Computed values

- bare α-quartz SiO2(0001) closed by siloxane bridges, etch step (*O)2SiF2 + HF(g) + H2O(g) → (*O)SiF3 + *OH + H2O(g) (HF breaking the Si-O back bond, with H2O as the proton's relay; once the site has reacted with 2 HF), 1.44 nm² supercell: r²SCAN+rVV10 (remark: not checked against measurements) co-adsorption energy of both molecules before reaction (negative if bound) -0.94 eV, reaction energy (from the separated reactants to the separated products) -0.41 eV, reaction energy (from the separated reactants to the separated products, at the best site found) -0.61 eV, reaction energy (from the separated reactants to the adsorbed products, before desorption) -1.05 eV